At the HSE06-D3(BJ)//r2SCAN+rVV10 level, the reaction Zr-O-H* + ZrCl4 → Zr-O-ZrCl3* + HCl (next cycle's ligand exchange; following O-H* + ZrCl4 → O-ZrCl3* + HCl and then O-ZrCl3* + H2O → O-ZrCl2(OH)* + HCl and then O-ZrCl2(OH)* + H2O → O-ZrCl(OH)2* + HCl and then O-ZrCl(OH)2* + H2O → O-Zr(OH)3* + HCl; the grafted Zr is bonded to one O and one OH of the surface) on hydroxylated α-cristobalite SiO$_{2}$(101) (single silanols, 4.9 OH/nm²) (1.63 nm² surface cell) shows an E$_{LUMO}$ of the reacted slab vs. vacuum (any gas-phase product removed) of -2.73 eV. At the ωB97X-D3(BJ) level, the saddle point for the gas-phase NbF$_{5}$ + CH$_{3}$CH$_{2}$OH → Nb(CH$_{3}$CH$_{2}$O)F$_{4}$ + HF protonolysis reaction (S = 0 pathway) shows a length of the Nb-F bond being cleaved of 2.22 Å, a breaking-bond Nb-F MBO of 0.40, a length of the H-O bond being cleaved of 1.30 Å, a breaking-bond H-O MBO of 0.34, a distance between the Nb and O atoms of the bond being made of 2.01 Å and a Nb–O Mayer bond order (forming bond) of 0.71. According to r2SCAN+rVV10, Li-doped polar orthorhombic HfO$_{2}$ (Pca2₁) with Li on 6.25% of cation sites and charge-compensating vacancies on 4.69% of O sites (relaxed lattice parameters and positions (zero stress), one Hf$_{30}$Li$_{2}$O$_{61}$ SQS, no configurational averaging) (remark: not checked against measurements) has a computed energy gap (counting any defect levels) of 4.47 eV. According to RPBE//r2SCAN+rVV10, the etch step (*N)2(*NH)SiF + HF(g) + NH3(g) → (*N)2SiF2···*NH2 + NH3(g) (HF adding across the Si-N back bond (to *NH), with NH3 as the proton's relay) on β-Si3N4(0001) with 6.0 OH and 6.0 NH per nm² (1.50 nm² cell) (remark: not checked against measurements; the surface is metastable, as it has a lower form) has a reaction energy from the separated reactants to the separated products of 0.81 eV, a final-state energy before desorption, relative to the separated reactants of 0.26 eV and a desorption energy of the volatile product of 0.55 eV. At the r2SCAN+rVV10//rev-vdW-DF2 level, the reaction Rh(acac)(cod)* → Rh(CH3C(O)CHC(CH2)O)(cod)* + H* on Rh(211) precovered with 11.2 B per nm² (1.78 nm² cell, acac: acetylacetonate, cod: 1,5-cyclooctadiene) (remark: the same calculation in rev-vdW-DF2 missed its lab check on clean surfaces' barriers; the surface itself rearranges; the slab's lower magnetic state isn't used) shows an intrinsic activation energy of the surface step, from the adsorbed reactant of 0.53 eV and a transition-state energy referenced to the vapor-phase reactant of -3.04 eV. At the LAK on r2SCAN geometries level, an O atom (bonded to 2 Ga and 1 Zn; 2.19 Å from the defect) at an O vacancy (charge 0; the missing O was bonded to 3 Ga and 1 Zn; nearest metals Ga at 1.4 Å, Ga at 1.8 Å, Zn at 2.6 Å, Ga at 2.8 Å and Ga at 3.5 Å) in amorphous Ga-Zn oxide (Ga:Zn = 5:1) (remark: such values missed their lab check; a learned potential made the glass; includes a lasting rearrangement of the glass) shows an electric quadrupole coupling constant C_Q of the O-17 nucleus of 5.16 MHz. At the BEEF-vdW on rescaled rev-vdW-DF2 geometries level, Pd in place of one Si atom in the top plane of the Ni/Si-terminated NiSi(010) surface (axes b < a < c) (remark: the same calculation in rev-vdW-DF2 missed its lab check on pure metals) shows a formation energy of substitutional Pd on the Si site (referenced to the elemental solids) of 0.19 eV and an impurity segregation energy, E(this site) − E(same site type 5.0 Å deep) of -1.19 eV. At the r2SCAN level, an extra Bi atom in amorphous Ta75Si25 (relaxed from the largest voids, mean over sites) (remark: not checked against measurements; a learned potential made the glass) shows a solution energy referenced to bulk Bi of 2.91 eV. At the r2SCAN level, an O atom (bonded to 2 Ga and 1 Zn; 3.13 Å from the defect) at interstitial H (charge +1; as a hydroxyl; nearest metals Ga at 2.4 Å, Zn at 2.5 Å, Ga at 2.6 Å, Zn at 3.1 Å and Zn at 3.1 Å) in amorphous ternary oxide containing gallium and zinc in a mole ratio of 1 to 1 (remark: not checked against measurements; a learned potential made the glass; includes a lasting rearrangement of the glass; without the cell's charged background, about 0.2 eV higher per unit of positive charge; with the core hole its sign may differ) shows an initial-state ΔBE(O 1s) vs. the O mean in the defect-free film of -0.22 eV and an initial-state O 1s core-level binding energy shift relative to the same atom in the defect-free structure of 0.10 eV. According to r2SCAN, an Os-for-In substitution (Os$_{In}$) in InP (spin-polarized, total moment 0 μB at charge state +1 and 1 μB at charge state 0) has a configuration coordinate displacement ΔQ for the +1/0 transition of 2.23 amu^½ Å and a peak atomic displacement for the +1/0 charge-state pair of 0.10 Å. At the RPBE//r2SCAN+rVV10 level, the etch step PF3(g) → F (on 1 Sn) + PF2 (on 1 O and 1 Sn) (PF3 breaking its P-F bond) on bare (110) surface of rutile SnO$_{2}$ (1.29 nm² supercell) (remark: not checked against measurements; sensitive to the slab's thickness) shows an E(TS) − E(adsorbed reactants) of 0.44 eV, a transition-state energy relative to the separated reactants of 0.48 eV, an E$_{a}$ (reverse) of 1.26 eV and an overall reaction barrier, taken as the greatest climb from any state to one after it of 0.48 eV. At the HSE06 ΔSCF on r2SCAN+rVV10 geometries level, a C atom (bonded to 2 H, C and Ga; C-C 1.52 Å, C-Ga 2.07 Å) of intact adsorbed GaEt3 on Ge(100)-p(2×2) (clean, buckled dimers) (surface coverage 0.78 nm⁻²) (remark: not checked against measurements; at best metastable, as a reacted form is lower) shows a CLS of C 1s relative to C bonded to 2 H, C and Ga in triethylgallium vapour of -1.37 eV. At the PBEsol ΔSCF on r2SCAN+rVV10 geometries level, a surface Ga atom (bonded to 3 N, and to N of the adsorbate; level with the adsorbate-free surface's top heavy atom; Ga-N 1.86 to 2.00 Å, Ga-adsorbate N 2.15 Å) beside the adsorbed product of the step NH3 → NH2* + H* (NH3 dissociates at a bond to H) on bare (10-10) face of GaN (surface coverage 1.01 nm⁻²) (remark: its lab check passed, but had no case like this; the product may have lower forms) shows a binding energy offset of the gallium 2p3/2 photoemission peak from the substrate's own peak of 0.30 eV. At the r2SCAN+rVV10//rev-vdW-DF2 level, hydrogen loss from adsorbed CH$_{3}$CH$_{2}$CH$_{2}$C (CH$_{3}$CH$_{2}$CH$_{2}$C* → CH$_{3}$CH$_{2}$CHC* + H*) on the Mo/Si-terminated (110) slab of tetragonal MoSi$_{2}$ (remark: the same calculation in rev-vdW-DF2 missed its lab check) shows an intrinsic activation energy of the surface step, from the adsorbed reactant of 0.80 eV. According to HSE06, Sn on Ga's site with added F near the interface of amorphous HfO2 on amorphous InGaZnO4 (1.1 Å into the amorphous InGaZnO4 from interface 1) (remark: one site in one model; a metastable level; includes a wider rearrangement of the stack; this method missed its lab check) has a thermodynamic transition level ε(+1/0) relative to the valence band maximum of amorphous InGaZnO$_{4}$ of 1.48 eV. According to ωB97X-D3(BJ), the product complex of the gas-phase reaction Mo(N(CH3)2)4 + cyclo[NHSiH2NHSiH2] → Mo(cyclo[NSiH2NHSiH2])(N(CH3)2)3 + HN(CH3)2 (singlet; second reactant: a molecular model of a silazane ring of two Si; surface modeled: silicon nitride) has a length of the Mo–N bond that is cleaved in the reaction of 3.40 Å, a Mo-N Mayer bond order (bond broken by the reaction) of 0.00, a length of the H–N bond that is cleaved in the reaction of 2.71 Å, a H-N Mayer bond order (bond broken by the reaction) of 0.00, a Mo-N bond distance (bond that forms during the reaction) of 1.95 Å and a Mo–N Mayer BO (bond made in the reaction) of 0.94.